Calculated properties

crystal  method  remark  result
single sulfur atom substituted into the niobium lattice 4.6 Å beneath the (110) face  BEEF-vdW on rescaled rev-vdW-DF2 geometries  the same calculation in rev-vdW-DF2 missed its lab check on pure metals  S_Nb defect formation energy with chemical potentials from gas-phase H2S minus H2 for S and the elemental solid for Nb -0.26 eV
CoAl(110) slab with one Ag atom substituted at the Al site 4.1 Å below its Al/Co-terminated surface  BEEF-vdW on rescaled rev-vdW-DF2 geometries  the same calculation in rev-vdW-DF2 missed its lab check on pure metals  Ag-for-Al substitution energy vs. solid silver and aluminum 3.04 eV